ωB97M-V/SMD//B3LYP-D4 run on first transition state in the aqueous cleavage of the Ti-N bond of Ti(OH)3-NHTi(OH)3 (a cluster model of the oxidised surface of a nitride of Ti) by Cl⁻, 3 further explicit waters, etchant at 1 mol/L, a path on which the metal first binds the new group; at this point: Ti-Cl forms finished: Ti–N(leaving group) Wiberg bond index = 0.91, IAO charge on the central Ti atom = 1.46 e, charge of the departing N atom in the intrinsic atomic orbital basis = -0.97 e, Ti-Cl Wiberg bond order (forming bond) = 0.05
r2SCAN+rVV10 run on mono-F-terminated Si(111), one F per top-layer Si, etch step F(g) → F (on the site's own Si), with none of the surface's bonds parted (the first reaction of F• near the Si-Si back bond of (*Si)3SiF), 1.15 nm² cell (remark: its electronic state is in doubt) finished: bond distance of the new Si–F bond in the final state = 1.62 Å